r²SCAN run on amorphous SiO2/HfO2 stack with an oxide layer whose cations are 75% gallium and 25% lutetium (remark: a learned potential made the glass) finished: threshold shift = 0.020 V, added thickness = 2.20 Å, energy per cation from its crystalline oxide = 0.269 eV
r²SCAN run on amorphous SiO2/HfO2 stack with an oxide layer whose cations are 50% barium and 50% holmium (remark: a learned potential made the glass) finished: threshold shift = -0.842 V, added thickness = 2.82 Å, energy per cation from its crystalline oxide = -0.800 eV
r²SCAN run on amorphous SiO2/HfO2 stack with an oxide layer whose cations are 75% tungsten and 25% tellurium (remark: a learned potential made the glass) finished: threshold shift = -0.595 V, added thickness = 4.23 Å, energy per cation from its crystalline oxide = 0.095 eV